First-principles data

crystal  symmetry  case  theory  remark  result
Co  Fm-3m  in shear on (111) along [-1-12], other stresses relaxed  r2SCAN meta-GGA  past the first instability in PBEsol  Cauchy shear stress at 17.5% shear strain 15.0 GPa; Cauchy shear stress at 18.6% shear strain 15.2 GPa; Cauchy shear stress at 19.2% shear strain 15.1 GPa; Cauchy shear stress at 20.1% shear strain 14.8 GPa; Cauchy shear stress at 21% shear strain 14.4 GPa
TaN  P-6m2  WC-type structure, in shear on (11-20) along [0001], other stresses relaxed  RPBE  past the first instability in r2SCAN  Cauchy shear stress at 17.5% shear strain 30.0 GPa; Cauchy shear stress at 21% shear strain 31.9 GPa; Cauchy shear stress at 23.2% shear strain 32.3 GPa; Cauchy shear stress at 24.5% shear strain 32.1 GPa; Cauchy shear stress at 26.2% shear strain 31.4 GPa; Cauchy shear stress at 28% shear strain 29.8 GPa
BeO  P6_3mc  wurtzite phase, under pure shear stress on the (0001) plane in the [2-1-10] direction  r2SCAN meta-GGA  -  Cauchy shear stress at 21% shear strain 24.3 GPa; Cauchy shear stress at 24.5% shear strain 26.2 GPa; Cauchy shear stress at 28% shear strain 27.4 GPa; Cauchy shear stress at 31.5% shear strain 27.8 GPa; Cauchy shear stress at 35% shear strain 27.6 GPa; Cauchy shear stress at 38.5% shear strain 26.8 GPa
Ru2Al3  I4/mmm  Os2Al3-type structure, in shear on (010) along [100], other stresses relaxed  GGA-PBEsol  -  Cauchy shear stress at 21% shear strain 22.2 GPa
MgF2  P4_2/mnm  rutile structure, shear on the (001) plane in the [010] direction, remaining stresses relaxed to zero  r2SCAN meta-GGA  -  Cauchy shear stress at 1.4% shear strain 0.82 GPa; Cauchy shear stress at 3.5% shear strain 2.05 GPa; Cauchy shear stress at 7% shear strain 4.06 GPa; Cauchy shear stress at 10.5% shear strain 6.04 GPa; Cauchy shear stress at 14% shear strain 7.95 GPa; Cauchy shear stress at 17.5% shear strain 9.76 GPa
ZnTe  F-43m  shear plane (111), shear direction [11-2], remaining stresses zero  r2SCAN meta-GGA  -  Cauchy shear stress at 21% shear strain 2.72 GPa; Cauchy shear stress at 24.5% shear strain 2.95 GPa; Cauchy shear stress at 28% shear strain 3.13 GPa; Cauchy shear stress at 31.5% shear strain 3.28 GPa; Cauchy shear stress at 35% shear strain 3.42 GPa; Cauchy shear stress at 38.5% shear strain 3.56 GPa
NaCl  Fm-3m  shear plane (111), shear direction [11-2], remaining stresses zero  GGA-PBEsol  past the first instability in r2SCAN  Cauchy shear stress at 49% shear strain 4.53 GPa
CrSi2  P6_222  C40 structure, (11-21)[1-100] shear, all other stress components relaxed  GGA-PBEsol  -  Cauchy shear stress at 1.4% shear strain 2.48 GPa; Cauchy shear stress at 3.5% shear strain 6.15 GPa; Cauchy shear stress at 7% shear strain 11.9 GPa; Cauchy shear stress at 10.5% shear strain 16.8 GPa; Cauchy shear stress at 14% shear strain 20.6 GPa; Cauchy shear stress at 17.5% shear strain 23.2 GPa
SiC  P6_3mc  6H, (0001)[2-1-10] shear, all other stress components relaxed  r2SCAN meta-GGA  -  Cauchy shear stress at 1.4% shear strain 2.46 GPa; Cauchy shear stress at 3.5% shear strain 6.11 GPa; Cauchy shear stress at 7% shear strain 12.0 GPa; Cauchy shear stress at 10.5% shear strain 17.5 GPa; Cauchy shear stress at 14% shear strain 22.4 GPa; Cauchy shear stress at 17.5% shear strain 26.6 GPa
AlN  P6_3mc  ordered alloy with O substituting for 1 of 8 N atoms, wurtzite-derived Al8N7O supercell, neutral, Cm, under (10-10)[-12-10] shear, other stress components fully relaxed  RPBE  the structure may change to another form before the highest stress; may be of another magnetic state; the cell distorts with no load, and only one orientation of that was followed  Cauchy shear stress at 6.6% shear strain 5.92 GPa; Cauchy shear stress at 10.1% shear strain 8.47 GPa; Cauchy shear stress at 11.8% shear strain 9.91 GPa; Cauchy shear stress at 13.6% shear strain 11.2 GPa; Cauchy shear stress at 17.1% shear strain 13.5 GPa; Cauchy shear stress at 20.6% shear strain 15.2 GPa
CoAl  Pm-3m  shear plane (112), shear direction [-1-11], remaining stresses zero  RPBE  -  Cauchy shear stress at 1.4% shear strain 1.11 GPa; Cauchy shear stress at 3.5% shear strain 2.58 GPa; Cauchy shear stress at 7% shear strain 4.68 GPa; Cauchy shear stress at 10.5% shear strain 6.47 GPa; Cauchy shear stress at 14% shear strain 8.00 GPa; Cauchy shear stress at 17.5% shear strain 9.05 GPa
BeTe  F-43m  in shear on (111) along [11-2], other stresses relaxed  RPBE  -  Cauchy shear stress at 1.4% shear strain 0.46 GPa; Cauchy shear stress at 3.5% shear strain 1.12 GPa; Cauchy shear stress at 7% shear strain 2.12 GPa; Cauchy shear stress at 10.5% shear strain 2.99 GPa; Cauchy shear stress at 14% shear strain 3.74 GPa; Cauchy shear stress at 17.5% shear strain 4.37 GPa
PtSi  Pnma  MnP-type, b < a < c, (010)[100] shear, all other stress components relaxed  r2SCAN meta-GGA  in r2SCAN the structure is unstable, or nearly so, even before it's strained  Cauchy shear stress at 1.4% shear strain 0.75 GPa; Cauchy shear stress at 3.5% shear strain 1.80 GPa; Cauchy shear stress at 7% shear strain 3.23 GPa; Cauchy shear stress at 10.5% shear strain 4.19 GPa; Cauchy shear stress at 14% shear strain 4.78 GPa; Cauchy shear stress at 17.5% shear strain 5.23 GPa
InP  F-43m  ordered alloy with Mg on 1 of 8 In sites, neutral In7MgP8 cell of symmetry F-43m, in shear on (111) along [11-2], other stresses relaxed  r2SCAN meta-GGA  -  Cauchy shear stress at 38.5% shear strain 3.97 GPa; Cauchy shear stress at 40.2% shear strain 3.91 GPa; Cauchy shear stress at 42% shear strain 3.80 GPa
NbSi2  P6_222  C40 structure, (11-20)[0001] shear, all other stress components relaxed  r2SCAN meta-GGA  -  Cauchy shear stress at 1.4% shear strain 2.04 GPa; Cauchy shear stress at 3.5% shear strain 5.07 GPa; Cauchy shear stress at 7% shear strain 10.0 GPa; Cauchy shear stress at 10.5% shear strain 14.7 GPa; Cauchy shear stress at 14% shear strain 18.8 GPa; Cauchy shear stress at 17.5% shear strain 22.1 GPa
Pd2Al3  P-3m1  D513 structure, in shear on (10-11) along [-12-10], other stresses relaxed  RPBE  the indices depend on the axes' setting, which may be turned 180° about c from the usual one  Cauchy shear stress at 21% shear strain 10.8 GPa
Ru  P6_3/mmc  shear plane (0001), shear direction [2-1-10], remaining stresses zero  RPBE  past the first instability in r2SCAN  Cauchy shear stress at 21% shear strain 15.0 GPa
Rh2Si  Pnma  Co2Si-type, b < a < c, (010)[100] shear, all other stress components relaxed  r2SCAN meta-GGA  -  Cauchy shear stress at 15.8% shear strain 13.2 GPa; Cauchy shear stress at 17.5% shear strain 12.6 GPa
Ge  Fd-3m  ordered alloy with P substituting for 1 of 16 Ge atoms, Ge15P (F-43m), uncharged cell, pure shear stress on (111) along [11-2], other stresses zero  GGA-PBEsol  -  Cauchy shear stress at 1.4% shear strain 0.33 GPa; Cauchy shear stress at 3.5% shear strain 0.79 GPa; Cauchy shear stress at 7% shear strain 1.46 GPa; Cauchy shear stress at 10.5% shear strain 2.16 GPa; Cauchy shear stress at 14% shear strain 2.80 GPa; Cauchy shear stress at 17.5% shear strain 3.35 GPa
Al3Sc  Pm-3m  L12 structure, shear along [11-2] on (111) at a constant negative pressure of −2 GPa, other stresses relaxed, stress and strain taken relative to the hydrostatic state  r2SCAN meta-GGA  -  Cauchy shear stress at 17.5% shear strain 6.57 GPa; Cauchy shear stress at 21% shear strain 6.76 GPa; Cauchy shear stress at 22.8% shear strain 6.65 GPa; Cauchy shear stress at 24.5% shear strain 6.21 GPa
NiAl  Pm-3m  relaxed (110)[001] shear, constant hydrostatic P = 4 GPa, stress and strain measured from the pressurized state  RPBE  past the first instability in r2SCAN  Cauchy shear stress at 21% shear strain 16.1 GPa; Cauchy shear stress at 24.5% shear strain 16.3 GPa; Cauchy shear stress at 28% shear strain 15.9 GPa
W5Si3  I4/mcm  W5Si3-type structure, in shear on (110) along [001], other stresses relaxed  RPBE  -  Cauchy shear stress at 1.4% shear strain 1.38 GPa; Cauchy shear stress at 3.5% shear strain 3.44 GPa; Cauchy shear stress at 7% shear strain 6.71 GPa; Cauchy shear stress at 10.5% shear strain 9.53 GPa; Cauchy shear stress at 14% shear strain 11.5 GPa; Cauchy shear stress at 15.8% shear strain 11.8 GPa
Mo3Al  Pm-3n  Cr3Si-type crystal, [010] shear loading on (001), cell otherwise free to relax  RPBE  -  Cauchy shear stress at 1.4% shear strain 1.42 GPa; Cauchy shear stress at 3.5% shear strain 3.53 GPa; Cauchy shear stress at 7% shear strain 6.98 GPa; Cauchy shear stress at 10.5% shear strain 10.3 GPa; Cauchy shear stress at 14% shear strain 13.2 GPa; Cauchy shear stress at 17.5% shear strain 15.8 GPa
Cu6Sn5  C2/c  η′-phase structure, axes b < c < a, β = 98°, in shear on (110) along [-110], other stresses relaxed  RPBE  -  Cauchy shear stress at 1.4% shear strain 0.44 GPa; Cauchy shear stress at 3.5% shear strain 1.08 GPa; Cauchy shear stress at 7% shear strain 2.14 GPa; Cauchy shear stress at 10.5% shear strain 3.13 GPa; Cauchy shear stress at 14% shear strain 3.92 GPa; Cauchy shear stress at 17.5% shear strain 4.46 GPa